Hg4SeTe3 (space group R3m); GGA-PBEsol; density: 7.906 g/cc; avg. NN distance r_NN: 2.760 Å; unit-cell edge length a: 4.548 Å; unit cell dimension c: 44.47 Å; average nearest-neighbor distance at the 4-coordinate Hg site: 2.784 Å
Ba2TiSnO6 (space group Fm-3m); GGA-PBE; density: 6.427 g/cc; avg. NN distance r_NN: 2.193 Å; unit-cell edge length a: 8.219 Å; average nearest-neighbor distance at the 6-coordinate Ti site: 2.001 Å
HgBa2CoO4 (space group P4/mmm); GGA-PBEsol; density: 7.137 g/cc; avg. NN distance r_NN: 2.144 Å; unit-cell edge length a: 3.753 Å; unit cell dimension c: 9.878 Å; average nearest-neighbor distance at the 4-coordinate Co site: 1.877 Å
AgBiS2 (space group R-3m), input structure in space group P-3m1; GGA-PBEsol; density: 7.450 g/cc; avg. NN distance r_NN: 2.744 Å; unit-cell edge length a: 3.989 Å; unit cell dimension c: 18.48 Å; smallest separation between any bismuth atom and another atom: 2.827 Å; vs experiment: a = 4.07, c = 19.06 Å (β, matildite); AgBiS2 (room-temperature phase, hexagonal, P-3m1): density = 6.94 g/cm³ (298 K, X-ray)
CuCr4AlTe8 (space group F-43m), -2.4% uniaxial strain along [110]; GGA-PBE; density: 6.004 g/cc; avg. NN distance r_NN: 2.654 Å; minimum first-shell coordination distance d_min of Cu: 2.615 Å; maximum distance from Cu to its first-shell neighbors: 2.615 Å; mean strain normal to the load axis: 0.789 %
W2V2Se3Te5 (space group P3m1); rev-vdW-DF2; density: 7.973 g/cc; avg. NN distance r_NN: 2.620 Å; unit-cell edge length a: 3.465 Å; unit cell dimension c: 26.93 Å; average nearest-neighbor distance at the 6-coordinate V site: 2.603 Å
K6TaNbSe8 (space group R3); r²SCAN; density: 3.625 g/cc; avg. NN distance r_NN: 2.752 Å; unit-cell edge length a: 11.76 Å; unit cell dimension c: 13.09 Å; average nearest-neighbor distance at the 4-coordinate Ta site: 2.408 Å
γ-Fe; GGA-PBE; density: 8.704 g/cc; avg. NN distance r_NN: 2.470 Å; unit-cell edge length a: 3.493 Å; average nearest-neighbor distance at the 12-coordinate Fe site: 2.470 Å; vs experiment: density = 7.65 g/cm³ (γ, fcc, high-temperature phase), a = 3.65 Å (γ, fcc, high-temperature phase)
MgCoO2 (space group R-3m); r²SCAN; density: 5.115 g/cc; avg. NN distance r_NN: 2.097 Å; unit-cell edge length a: 2.984 Å; unit cell dimension c: 14.55 Å; average nearest-neighbor distance at the 6-coordinate Co site: 2.128 Å
B2 FeCo; GGA-PBEsol; density: 8.653 g/cc; avg. NN distance r_NN: 2.428 Å; unit-cell edge length a: 2.803 Å; average nearest-neighbor distance at the 8-coordinate Co site: 2.428 Å; vs experiment: density = 8.23 g/cm³ (wairauite, calculated from X-ray cell), a = 2.855 Å (CsCl type (B2))
TiNbO4 (space group P21/c); GGA-PBE; density: 5.448 g/cc; avg. NN distance r_NN: 2.033 Å; unit-cell edge length a: 4.993 Å; b-axis lattice constant: 5.006 Å; unit cell dimension c: 4.995 Å; β (conventional cell): 90.05 degrees
ZnTe (space group P63mc); GGA-PBE; density: 5.426 g/cc; avg. NN distance r_NN: 2.674 Å; unit-cell edge length a: 4.373 Å; unit cell dimension c: 35.67 Å; average nearest-neighbor distance at the 4-coordinate Te site: 2.677 Å; vs experiment: ZnTe (zincblende, F-43m): density = 5.64 g/cm³
TiSn2SiO8 (space group Cmm2); GGA-PBEsol; density: 5.774 g/cc; avg. NN distance r_NN: 1.886 Å; unit-cell edge length a: 6.463 Å; b-axis lattice constant: 6.491 Å; unit cell dimension c: 6.051 Å; average nearest-neighbor distance at the 6-coordinate Ti site: 1.963 Å
BaCaHf2O6 (space group P4/mmm); GGA-PBEsol; density: 7.579 g/cc; avg. NN distance r_NN: 2.207 Å; unit-cell edge length a: 4.104 Å; unit cell dimension c: 8.203 Å; average nearest-neighbor distance at the 6-coordinate Hf site: 2.052 Å
Na2KInF6 (space group Fm-3m); r²SCAN; density: 2.860 g/cc; avg. NN distance r_NN: 2.326 Å; unit-cell edge length a: 9.000 Å; average nearest-neighbor distance at the 12-coordinate Na site: 3.187 Å
PbSiAs2 (space group R3m); GGA-PBEsol; density: 5.969 g/cc; avg. NN distance r_NN: 2.538 Å; unit-cell edge length a: 4.465 Å; unit cell dimension c: 18.61 Å; average distance from the As site to its first coordination shell: 2.585 Å